- ScAlN2 [R3m]: PET-OMat-S+D3(BJ) (machine-learned potential) average volume per atom 12.4 Å3/atom
- HfNbO₄ [I4₁/amd], (100) plane strained biaxially by +0.75%: DFT (PBE) c lattice constant 10.18 Å, crystallographic density D_x 8.619 g/cc, mean nearest-neighbour distance 2.184 Å, shortest bond length from Hf to its first coordination sphere 2.196 Å, longest Hf bond length in the first coordination shell 2.198 Å, ε_⊥ (normal to the (100) plane) -0.418 %
- SrSnNCl [R3m]: PBE+D3(BJ) calculated minimum direct energy gap 1.569 eV
- hcp cadmium metal: DFT (PBEsol) crystallographic density D_x 8.811 g/cc, mean nearest-neighbour distance 2.935 Å, a-axis length 2.935 Å, c lattice constant 5.678 Å, avg. NN distance at the Cd site (12 neighbors) 3.121 Å [experiment: density = 8.6 g/cm³ (hexagonal), a = 2.979, c = 5.616 Å (hcp, 293 K)]